Simulation summary

## pseudomorphic Cu/fcc-Co(100)
r2SCAN+rVV10 results
remark: this method missed its lab check on wetting
energy per atom to add monolayer 1 from the unstrained bulk metal (negative if it wets): -0.08 eV
energy per atom to add monolayer 2 from the unstrained bulk metal: -0.01 eV
energy per atom to add monolayer 3 from the unstrained bulk metal: -0.02 eV
change in surface energy from the first monolayer, against the bulk metal: -0.20 J/m²
binding energy per atom of the first monolayer against free atoms (positive if bound): 4.21 eV
energy per atom to bury the first monolayer under the substrate's top layer: 0.49 eV

## o-ZrO₂:Si (Pca2₁, 12.5% of cations) with the dopants filling successive neighbouring cation planes stacked along [100], no applied stress or strain, modeled with a Zr₂₈Si₄O₆₄ cell
HSE06 on r2SCAN+rVV10 geometries results
remark: not checked against measurements
theoretical band gap (counting any defect levels): 5.14 eV

## bare Mo(110) surface, ordered monolayer of the amine C12H27N (R-NH2 → RNH2*, R = dodecyl), 4.77 molecules/nm², 1 per cell
BEEF-vdW on rev-vdW-DF2 geometries results
remark: this kind of calculation missed its lab check; such changes were mostly too negative
change in work function on coating: -2.64 eV

## polar orthorhombic (Pca21) HfO2 with Y on 6.25% of the cation sites, Si on 3.12% of the cation sites and compensating vacancies on 1.56% of the O sites, stress-free, one quasi-random Hf29Y2SiO63 cell, single domain, axis 1 the long one and 3 along the polarization as counted from fluorite
LDA results
remark: not checked against measurements
elastic constant C11: 369 GPa
elastic constant C22: 387 GPa
elastic constant C33: 388 GPa
elastic constant C23: 133 GPa
elastic constant C13: 127 GPa
elastic constant C12: 150 GPa

## the reaction Ru(PF3)5(g) + 5/2 O2(g) → Ru(s) + 5 POF3(g)
ωB97M-V with measured sublimation enthalpies results
remark: this method missed its lab check
reaction enthalpy at 298 K: -12.37 eV

## gaseous TiCpBr, name: bromo(cyclopentadienyl)titanium
CCSD(T)//ωB97X-D3(BJ) results
remark: not checked against measurements
vertical ionization energy: 6.90 eV
adiabatic ionization energy: 6.81 eV
vertical electron affinity: 0.55 eV

## the gas-phase dissociative ionization e⁻ + CF3CH2CHF2 → CHF2CH2 + CF3⁺ + 2 e⁻, parent molecule: 1,1,1,3,3-pentafluoropropane
CCSD(T)//ωB97X-D3(BJ) results
thermochemical threshold energy at 0 K: 13.32 eV

## HCl-induced Si–Si bond scission in the silicon model cluster Si(SiH₃)₂(OH)–SiH₃ in the aqueous phase, explicit solvation by 3 extra waters, 1 molar etchant in preassociated form, direct channel, not via an adduct
PBE0-D3(BJ)/SMD//B3LYP-D4 results
remark: this method missed its lab check
Gibbs energy barrier at 25 °C (largest rise from the reactants or any minimum reached first): 122.1 kJ/mol
log10 of the Eyring rate per bond in s⁻¹ (25 °C, 1 mol/L of preassociated etchant): -8.6

## Ge in place of one Ni atom 3.8 Å below the Ni-terminated δ-Ni2Si(100) surface, axes b < a < c, Ge relaxes off the site
r2SCAN+rVV10 on rescaled rev-vdW-DF2 geometries results
remark: the same calculation in rev-vdW-DF2 missed its lab check on pure metals; the clean slab may be magnetic; a host atom moved far off its site
substitution energy (Ge taken from solid Ge, Ni returned to ferromagnetic solid Ni): 1.49 eV

## reaction between HCl and In(OH)₂(OGa(OH)₂(H₂O))(H₂O) in water yielding Ga(OH)₃(H₂O) and InCl(OH)₂(H₂O), undissociated species, c = 1 mol/L, pure H2O as implicit solvent only
DLPNO-CCSD(T)/CBS//B3LYP-D4 plus ωB97M-V/SMD solvation results
remark: checked against only a few measurements
Gibbs energy of reaction at 25 °C: -58.1 kJ/mol

## amorphous indium gallium zinc oxide with an atomic ratio of In:Ga:Zn = 1:3:6, O atom (neighbours Zn at 1.89 Å (which has 4 O), Ga at 1.93 Å (3 O), Zn at 2.10 Å (4 O), Zn at 2.11 Å (5 O); 3.66 Å from the defect) at an O vacancy holding one H (charge 0; as H on metal; the missing O was bonded to 2 Ga and 1 Zn; nearest metals Ga at 1.8 Å, Zn at 2.0 Å, Ga at 2.4 Å, Zn at 2.5 Å and Zn at 3.1 Å)
HSE06 on r2SCAN geometries results
remark: a learned potential made the glass; it may ionize in a larger cell; this form is never the stable one in HSE06
net s spin on the atom (in its PAW sphere): 0.006 electrons
net p spin on the atom (in its PAW sphere): 0.060 electrons

## a-Si₃N₄ with an areal density of 4.3 per nm² for NH₂ and 4.3 per nm² for NH, reaction N-H* + HfCp(OMe)3 → N-Hf(C5H5)(OMe)2* + MeOH (HfCp(OMe)3 = (cyclopentadienyl)trimethoxohafnium) at a full inhibitor layer of acetic acid (bound by AcOH + NH2* → C2H3O2* + NH3; 4.3 per nm²), less one molecule per cell,, at a gas pressure of 10 Pa, in a 1.16 nm² simulation cell
transition-state theory on rev-vdW-DF2//r2SCAN+rVV10 results
remark: not checked against measurements; its edge-sharing tetrahedra may be unusually reactive; one patch of a glass that a learned potential made; the slab has a lower form; with estimated vibrations
log10 of the net rate per site in s⁻¹, ignoring competing reactions (150 °C): -9.3
log10 of the net rate per site in s⁻¹, ignoring competing reactions (250 °C): -8.8
log10 of the net rate per site in s⁻¹, ignoring competing reactions (350 °C): -8.4

## hafnon (hafnium orthosilicate), vacant Si site, spin magnetic moments of 1 and 0 μB in charge states -3 and -4, respectively, metastable in charge state -4
DD-r2SCAN results
remark: one charge is never the lowest (negative U)
transition level above valence band (-3/-4): 3.94 eV
transition level below conduction band (-3/-4): 4.65 eV

## rock-salt ZrN in Fm-3m, F on N's site
r²SCAN results
remark: not checked against measurements
isotropic principal value of the elastic dipole (positive if it expands the crystal): 6.5 eV

## wet-etch step in which H₃PO₄ and H₃O⁺ in water jointly break the Si-O bond of the SiO₂ cluster model Si(OH)₂F-OSiH₃, with 3 extra water molecules treated explicitly, 1 mol L⁻¹ preassembled etchant, via an associative pathway
PBE0-D3(BJ)/SMD//B3LYP-D4 results
remark: this method missed its lab check; the change with temperature is unreliable
log10 of the Eyring rate per bond in s⁻¹ (80 °C, 1 mol/L of preassociated etchant): 2.2
log10 of the Eyring rate per bond in s⁻¹ (160 °C, 1 mol/L of preassociated etchant): 2.1

## Au in Fm-3m, Cu on Au's site at the intrinsic stacking fault on (111)
r2SCAN (VASP) results
remark: not checked against measurements
segregation energy (on the site nearest the fault plane, negative if bound): 0.027 eV
segregation energy (on the lowest site near the fault, negative if bound): 0.001 eV

## non-crystalline SiO₂ with 4.1 surface OH groups per square nanometer, reaction O-H* + Mo(NtBu)2(NMe2)2 → O-Mo(NtBu)(NHtBu)(NMe2)2* (Mo(NtBu)2(NMe2)2 = bis(tert-butylimido)bis(dimethylamido)molybdenum), 1.45 nm² surface unit cell
HSE06-D3(BJ)//r2SCAN+rVV10 results
remark: r2SCAN+rVV10 missed its lab check on barriers; a lower path may exist; one patch of a glass that a learned potential made; the reference surface relaxed to a lower form; the slab has a lower form
transition-state energy (relative to the separated reactants): -1.30 eV

## clean Ir(111) surface, C atom (bonded to 3 H and Si; one of 3 alike) of intact adsorbed SiMe3Cl, surface coverage 0.98 nm⁻²
r2SCAN+rVV10 results
remark: at best metastable, as a reacted form is lower
shortest bond length C-H: 1.09 Å
longest bond length C-H: 1.10 Å
bond length C-Si: 1.85 Å
height above the adsorbate-free surface's top heavy atom: 3.6 Å

## amorphous indium gallium zinc oxide with an atomic ratio of In:Ga:Zn = 2:1:3, In atom (bonded to 5 O; 3.56 Å from the defect) at an O vacancy holding two H (charge +2; as one H on metal and a hydroxyl; the missing O was bonded to 1 In and 3 Zn; nearest metals Zn at 1.7 Å, Zn at 2.2 Å, Zn at 2.2 Å, In at 2.5 Å and Zn at 3.0 Å)
LAK on r2SCAN geometries results
remark: such values missed their lab check, which had only other elements; a learned potential made the glass
quadrupole coupling C_Q of ¹¹⁵In: 177 MHz

## a free-standing (011) film of 8 cation layers cut from polar orthorhombic (Pca21) HfO2, polar axis c, with 1 NH3 taken up on each face per 37 Å² cell
one-shot HSE06 on r2SCAN+rVV10 orbitals and geometries results
remark: this method missed its lab check; it may have no barrier to the lower form; sensitive to the arrangement of H; only metastable; the k-mesh can miss a band edge
ionisation energy (from the bulk band edge, polarization's positive face): 6.21 eV
ionisation energy (from the bulk band edge, polarization's negative face): 8.62 eV

## amorphous InGaZnO4 of low density (5.53 g/cm³), In atom (bonded to 5 O at 2.09 to 2.15 Å), defect-free, quenched sample 3
HSE06 on r2SCAN geometries results
remark: such values missed their lab check, which had only other elements; a learned potential made the glass
quadrupole coupling C_Q of ¹¹⁵In: 367 MHz

## SiH₄* → SiH₃* + H* on Si-precovered Ni/Si-terminated NiSi(111) (2.6 Si/nm²), 1.16 nm² surface supercell
harmonic transition-state theory on r2SCAN+rVV10//rev-vdW-DF2 results
remark: the same calculation in rev-vdW-DF2 missed its lab check on clean surfaces' barriers
log10 of the forward rate constant in s⁻¹ (200 °C): 8.3
log10 of the forward rate constant in s⁻¹ (300 °C): 8.7
log10 of the forward rate constant in s⁻¹ (400 °C): 9.0
log10 of the backward rate constant in s⁻¹ (300 °C, per site at unit coverages): 2.3
log10 of the reaction probability per collision from the gas (300 °C): -2.9

## the gas-phase dissociation Co(tBu-dad) → Co + tBu-dad, tBu-dad: 1,4-di-tert-butyl-1,4-diazabutadiene
B2GP-PLYP-D3(BJ)//ωB97X-D3(BJ) results
remark: not checked against measurements; a ground state's spin is unsure
bond dissociation energy at 0 K: 2.08 eV

## interstitial H in amorphous In-Ga-Zn-O with an In:Ga:Zn atomic ratio of 5:1:6, site mean
HSE06 + transition-state theory with r2SCAN prefactors results
remark: a learned potential made the glass; not checked against measurements
log10 of the lowest-barrier hop's rate per second (charge +1, the proton moves to another O, at 100 °C): 6.0
log10 of the lowest-barrier hop's rate per second (charge +1, the proton moves to another O, at 250 °C): 8.0
log10 of the lowest-barrier hop's rate per second (charge +1, the proton moves to another O, at 400 °C): 9.0

## ligand-exchange intermediate for RuOF₄(g) + AlCl₃(g) → RuOClF₃(g) + AlCl₂F(g), S = 0, new bonds formed and old bonds not yet broken
r2SCAN-D4//ωB97X-D3(BJ) results
remark: not checked against measurements
enthalpy at 298 K relative to the separated reactants: -122.9 kJ/mol

## gas-phase reaction Ir(Me-amd)(C2H4)2 + NH3 → Ir(NH2)(C2H4)2 + HMe-amd, Me-amd: N,N'-dimethylacetamidinato
transition-state theory on CCSD(T)//PBE0-D3(BJ) results
remark: not checked against measurements; the saddle lies below the separated products; the reactants first form a complex; the barrier from the reactants' complex may be much higher
log10 of the rate per molecule in s⁻¹ under 100 Pa of the co-reactant (200 °C): -7.6
log10 of the rate per molecule in s⁻¹ under 100 Pa of the co-reactant (300 °C): -4.7
log10 of the rate per molecule in s⁻¹ under 100 Pa of the co-reactant (400 °C): -2.6

## the gas-phase dissociation Mo(NtBu)F2 → Mo(NtBu)F + F
r2SCAN-D4//ωB97X-D3(BJ) results
remark: not checked against measurements
bond dissociation energy at 0 K: 5.38 eV

## supported Au_5 cluster on a single layer of MoS₂, unreacted with the surface
GGA-PBEsol results
remark: the same calculation in r2SCAN+rVV10 missed its lab check; the flat form isn't level
energy of the heaped or upright form less the flat-lying form: -0.33 eV

## clean W(110) surface, reaction HfCp(NMe2)3 → C11H22HfN3* + H* (by C-H scission; HfCp(NMe2)3 = (cyclopentadienyl)tris(dimethylamido)hafnium) at a full inhibitor layer of N,N-dimethylaniline (bound by PhNMe2 → C8H10N* + ½ H2; 2.0 per nm²), 1.48 nm² surface unit cell
r2SCAN+rVV10 results
reacting C-H distance at the transition state: 1.90 Å
reacting H-W distance at the transition state: 2.04 Å
reacting C-W distance at the transition state: 3.93 Å

## B2 YRh in Pm-3m, r2SCAN structure
r2SCAN + SOC + Boltzmann transport with a constant mean free path results
remark: the same calculation in r2SCAN missed its lab check; the mean Hall coefficient's sign depends on the scattering that is assumed
ordinary weak-field Hall coefficient at 295 K (negative if electron-like): -0.083 ×10⁻¹⁰ m³/C

## zinc blende GeSi in F4̄3m, Ga-for-Si substitution, ordered approximant, net defect charge -1 e
GGA-PBEsol results
on-site force constant of Ga (in any direction): 10.3 eV/Å²

## hafnium zirconate (HfZrO₄) in Pc, C-for-O substitution paired with an Al-for-Zr substitution, ordered alloy, lowest-energy configuration for each charge state
HSE06 results
remark: the pair may not be bound; not checked against measurements
relaxation volume (charge -3, Fermi level at the valence band top): 7.4 Å³
relaxation volume (charge -3, Fermi level at the conduction band bottom): 2.2 Å³
slope of the formation energy with tensile biaxial strain in the (001) plane (charge -3, Fermi level at the valence band top): -72 meV/%
slope of the formation energy with tensile strain under uniaxial stress along [100] (charge -3, Fermi level at the valence band top): 43 meV/%